r2SCAN on HSE06 geometries run on anatase (titania), Ti-site vacancy, charge -1, spin 1/2, about Cs symmetry, nucleus: Ti with 6 O at 1.80 to 2.23 Å, 3.18 Å from the atom with the most spin (remark: this charge is never the stable one; the state is in doubt) finished: e²qQ/h of ⁴⁷Ti = 33.1 MHz, Voronoi spin population of the atom = -0.005 electrons
rev-vdW-DF2 with spin-orbit coupling run on 5-layer MoS2 slab with the stacking sequence AbA BcB AbA CaC AcA, sites lettered from the bottom, anions in capitals (remark: not checked against measurements) finished: VB edge position at Γ relative to E_vac on the upper side = -5.448 eV, proportion of the valence-band-edge state localised in layer 1 from the bottom = 11 %, proportion of the valence-band-edge state localised in layer 2 from the bottom = 44 %, proportion of the valence-band-edge state localised in layer 3 from the bottom = 34 %, proportion of the valence-band-edge state localised in layer 4 from the bottom = 10 %, proportion of the valence-band-edge state localised in layer 5 from the bottom = 1 %
HSE run on diamond cubic silicon (Fd-3m), substitutional Au, net spin 2 μB at charge +1 and 1 μB at charge 0 (remark: the spin is unsure; from an extrapolated curve; such barriers missed their lab check, and real ones can be far lower) finished: Eb,p (classical, CC diagram, q = 0 before capture) = 0.03 eV
r2SCAN+rVV10 on rescaled rev-vdW-DF2 geometries run on one Zn-for-Si substitution 2.7 Å deep in IrSi(011) with Si termination, axes b < a < c (remark: the same calculation in rev-vdW-DF2 missed its lab check on pure metals) finished: substitutional formation energy E_form (Zn supplied by solid zinc, Si removed to solid silicon) = 1.72 eV, segregation energy relative to the equivalent site 4.5 Å below the surface (negative if this site is favored) = -0.04 eV
ωB97M-V//ωB97X-D3(BJ) run on gaseous SbO2⁺, cation of: antimony dioxide (remark: a ground state's spin is unsure) finished: 2S+1 (ground state) = 3
r²SCAN run on aluminum (Fm-3m), in compression along [111], other stresses relaxed finished: true compressive stress at 12% compression = 18.0 GPa
transition-state theory on r2SCAN-D4//PBE0-D3(BJ) run on gas-phase reaction GaMe2(NHEt) → GaHMe2 + HN=CHMe (remark: not checked against measurements; the saddle lies below the separated products) finished: log10(k∞/s⁻¹) at 200 °C = -2.1, log10(k∞/s⁻¹) at 300 °C = 0.6, log10(k∞/s⁻¹) at 400 °C = 2.4
r2SCAN+rVV10 run on organosilicate glass (SiCOH) with CH3/Si = 1 (Si22C22O33H66 model), one NH3 molecule, at one cell's bottleneck, centred 2.1 Å from the nearest atom of the undisturbed glass, closest contact H to H 2.14 Å (remark: the glass is a bond-switching model; the gas only turns or shifts at the saddle; one of the path's saddles is unconfirmed, so the barrier may be too low; a lower path may be missing) finished: site-to-site jump distance across the barrier = 0.4 angstrom, Δr_max of the glass atoms (initial to final state of the jump) = 3.3 angstrom, saddle-point energy of that single hop relative to its higher-energy endpoint (lower-precision settings) = 0.21 eV, saddle-point energy of that single hop relative to its lower-energy endpoint (lower-precision settings) = 0.29 eV
ωB97M-V//ωB97X-D3(BJ) run on gaseous RhCl2(OH), name: dichloro(hydroxo)rhodium (remark: not checked against measurements; a ground state's spin is unsure) finished: IE_v = 10.02 eV, AIE = 9.94 eV, vertical electron affinity (VEA) = 2.56 eV, adiabatic electron affinity Eea = 3.71 eV
HSE06 on r2SCAN+rVV10 geometries run on (Lu, Ta) co-doped monoclinic Hf0.5Zr0.5O2 (P21/c) with 6.25% Lu and 6.25% Ta on the cation sites, stress-free, one quasi-random Hf14Zr14Lu2Ta2O64 cell (remark: not checked against measurements) finished: HOMO energy relative to the polar Pca2_1 phase, anion-aligned = 0.02 eV, ΔE_CBM vs polar Pca21 phase (anion alignment) = -0.17 eV
ωB97M-V/SMD//B3LYP-D4 with no outer waters run on [Al(HO2)2(H2O)4]+ in water, octahedral, singlet, ligand bound by 2 O, protonated at O ×2; ligand, in any protonation state: peroxide finished: orbital energy of the HOMO = -9.982 eV, E_LUMO (possibly a diffuse state) = 0.478 eV, implicit-solvent free energy of solvation = -359.5 kJ/mol, electric dipole moment with respect to the center of mass = 8.25 D
transition-state theory on r2SCAN+rVV10 run on methylated amorphous SiO2 (a model of SiOCH), with 2.8 Si-CH3 and 1.4 OH per nm², isopropanol adsorbed, 1.45 nm² cell (remark: not checked against measurements; one patch of a glass that a learned potential made; the slab may have a lower form) finished: activation energy for molecular desorption from the Arrhenius equation at 250 °C = 0.73 eV, log10 of the prefactor of molecular desorption in s⁻¹ at 250 °C = 17.0, 150 °C rate constant for desorption as the intact molecule, as log10(k/s⁻¹) = 8.3, 250 °C rate constant for desorption as the intact molecule, as log10(k/s⁻¹) = 10.0, 350 °C rate constant for desorption as the intact molecule, as log10(k/s⁻¹) = 11.1, 450 °C rate constant for desorption as the intact molecule, as log10(k/s⁻¹) = 11.9
RPBE//rev-vdW-DF2 run on NiO(acac)* → Ni(acac)* + O* on the Ni(111) surface, acac: acetylacetonate (remark: the top lies below the separated reactants or products) finished: reaction barrier measured from the adsorbed reactant = -0.02 eV
DD-RSH-CAM run on tetragonal BTO (P4mm), substitutional Ru impurity at the Ba site (remark: the perfect host is probably unstable at 0 K) finished: d_min(Ru–O), q = +6 = 1.57 angstrom, Δr(Ru) from the lattice site, q = +6 = 1.10 angstrom, d_min(Ru–O), q = +5 = 1.58 angstrom, Δr(Ru) from the lattice site, q = +5 = 1.08 angstrom, d_min(Ru–O), q = +2 = 1.90 angstrom, Δr(Ru) from the lattice site, q = +2 = 1.24 angstrom
ωB97M-V//r2SCAN+rVV10 run on amorphous Ta2O5 with 4.7 OH per 100 Å² of surface, (cyclopentadienyl)tris(dimethylamido)hafnium adsorbed, 1.27 nm² cell (remark: not checked against measurements; one patch of a glass that a learned potential made; the slab has a lower form) finished: energy of molecular adsorption, with negative values meaning bound = -2.21 eV
r²SCAN run on low-density a-InGaZnO4 (ρ = 5.24 g/cm³), In atom (with a share of the trapped electrons; neighbours O at 2.06 and 2.15 Å; H at 1.89 Å; nearest metal In at 2.76 Å; 1.55 Å from the defect) at an O vacancy holding one H (charge -1; as H on metal; the missing O was bonded to 2 In and 2 Zn; nearest metals In at 1.5 Å, In at 2.1 Å, Zn at 2.5 Å, Zn at 2.6 Å and Ga at 3.9 Å) (remark: such values missed their lab check, which had only other elements; a learned potential made the glass; metals trap two of the electrons, and in HSE06 such forms are almost never as stable as charge +1) finished: ¹¹⁵In nuclear quadrupole coupling constant (C_Q) = -305 MHz, electric field gradient asymmetry parameter = 0.27